| Compound | Space group | System | Functional | Remark | Result |
|---|---|---|---|---|---|
| bare RuAl (110) substrate | - | S atom (in FS; bonded to F, and to 2 Ru of the surface) of reacted SF4 (split into FS (on Ru), F (on Al) and 2 × F (on Al and Ru)), adsorption density 1.00 nm⁻² | RPBE ΔSCF on r2SCAN+rVV10 geometries | its lab check passed, but had no case like this; other products may be lower | core-level S 2p3/2 binding energy (from the Fermi level, calibrated to one measured line) 163.03 eV |
| polar orthorhombic (Pca21) Hf0.5Zr0.5O2 with Al on 6.25% of the cation sites, Y on 6.25% of the cation sites and compensating vacancies on 3.12% of the O sites | - | stress-free, one quasi-random Hf14Zr14Al2Y2O62 cell | HSE | not checked against measurements | mean optical permittivity 4.40 |
| gaseous ZrF3(CO) | - | name: carbonyltrifluorozirconium | ωB97M-V//ωB97X-D3(BJ) | not checked against measurements | adiabatic ionization energy 7.13 eV |
| transition state of the gas-phase reaction MoH2Cp2 + SiH3OH → MoH(OSiH3)Cp2 + H2 | - | singlet path; second reactant: a molecular model of a lone silanol, in its smallest model; surface modeled: silica | ωB97X-D3(BJ) | - | H-H distance (forming bond) 0.81 Å; H-H Mayer bond order (forming bond) 0.74 |
| clean monoclinic HfO₂(001) surface | - | surface O atom (bonded to 2 Hf, and to Mo of the adsorbate; 0.1 Å above the adsorbate-free surface's top heavy atom) beside reacted MoO2Cl2 (split into ClMoO2 (on Hf and O) and Cl (on Hf)), adsorption density 0.95 nm⁻² | r2SCAN on r2SCAN+rVV10 geometries | the surface is metastable, as it has a lower form; other products may be lower | Bader charge of O (ground state) -1.21 e; Bader charge of O (with the core hole, counting its charge) -0.77 e |
| h-BN | #194 | K-for-B substitution, under the most favourable growth conditions for the dopant, Δμ_K = 0 eV and Δμ_B = -1.77 eV relative to the elemental phases | r2SCAN+rVV10 with HSE06 band edges + a polaron self-interaction correction | not checked against measurements | formation energy with Fermi level at valence band top (charge -1) 9.21 eV |
| reaction of [Ga(H₂O)₆]³⁺ with H₂PO₄⁻ in water to give [Ga(H₂PO₄)(H₂O)₅]²⁺ and H₂O | - | ligand, in any protonation state: phosphate | ωB97M-V/SMD//B3LYP-D4 with 12 explicit outer waters | this method missed its lab check; the method's mean absolute error on like measurements is 1.8 log units | log10 of the binding constant at 25 °C 3.1; standard Gibbs energy of reaction at 25 °C -17.8 kJ/mol |
| clean (100) surface of TiN | - | reaction SiMe3(NHSiMe3) → C6H18NSi2* + H* (by C-H scission, with the H going to the surface's N; SiMe3(NHSiMe3) = hexamethyldisilazane), cell footprint 1.16 nm² | RPBE//r2SCAN+rVV10 | r2SCAN+rVV10 missed its lab check on barriers | activation barrier (from the adsorbed state) 1.51 eV; transition-state energy (relative to the separated reactants) 2.31 eV |
| GaCl₃ on the Si(100)-(2×1):H surface, one H on every dimer atom | - | coverage 0.85 per nm², reacted: 1 of its Cl on 1 Si, its Ga on 1 Si, inserted into a surface bond, and in the surface 1 Si-Si bond opened | rev-vdW-DF2//r2SCAN+rVV10 | not checked against measurements; counts from the monomer, though the vapour can be largely dimers; other products may be lower | reactive adsorption energy from the gas (negative if exothermic) -0.75 eV |
| CuAl2 | I4/mcm | In on Al's site | LAK + defect scattering theory | not checked against measurements | residual resistivity in the dilute limit (averaged over directions) 0.563 μΩ cm per at.% |
| solute P atom at the [001] symmetric tilt CSL boundary Σ17(410) in fcc Cu | - | 0.79 nm² per solute atom | RPBE | only its sign in r2SCAN was checked against measurements | Rice-Wang change in the work of separation per solute atom (negative if embrittling) (solute at its most stable site on either fracture surface) -0.66 eV |
| C₂H₅Br⁻(g, loosely bound complex) → C₂H₅⁻(g) + Br(g) | - | parent molecule: bromoethane | ωB97M-V//ωB97X-D3(BJ) | not checked against measurements | dissociation energy at 0 K 3.66 eV |
| Al3Sc | Pm-3m | free-standing 1.18 nm thick (111) film, 5 atomic layers, with 3.5 H atoms/nm² adsorbed in an ordered layer on the top face | r²SCAN | not checked against measurements | adsorption energy per H atom (against ½ H2, negative if bound, without zero-point energy) -0.41 eV |
| ligand dissociation step Ru(acac)(CO)(ad) → acac(ad) + Ru(CO)(ad) on the (101̄5) facet of Ru | - | acac: acetylacetonate | r2SCAN+rVV10//rev-vdW-DF2 | the same calculation in rev-vdW-DF2 missed its lab check; the barrier may be too low, as DFT didn't follow the whole path | activation barrier from the adsorbed reactant 0.56 eV |
| clean (010) surface of orthorhombic NiSi (Pnma setting with b < a and b < c) | - | etch step CH3Cl(g) → CH3 (on 1 Si) + Cl (on 1 Si) (CH3Cl breaking its C-Cl bond), simulation cell with a 1.13 nm² cross-section parallel to the surface | transition-state theory on RPBE//r2SCAN+rVV10 | not checked against measurements; a structure isn't fully relaxed; the surface is metastable, as it has a lower form | log10 of the rate of crossing the barrier in s⁻¹ (from the gas at 1 Torr, per free site, 25 °C) -14.3; log10 of the rate of crossing the barrier in s⁻¹ (from the gas at 1 Torr, per free site, 250 °C) -7.2; log10 of the rate of crossing the barrier in s⁻¹ (from the gas at 1 Torr, per free site, 600 °C) -3.2 |
| O₂ on β-Si₃N₄(0001) with 6.0 F and 6.0 NH per nm² | - | molecularly adsorbed at 0.67 per nm² | ωB97M-V//r2SCAN+rVV10 | not checked against measurements | adsorption energy (negative if bound) -0.15 eV |